Simulation summary

NiIr3 (Cmmm) | DFT-r2SCAN | worst-axis resistivity scaling figure of merit ρ_0 × λ 5.87 ×10⁻¹⁶ Ω m² | spin polarization P of the electric current 0.0 %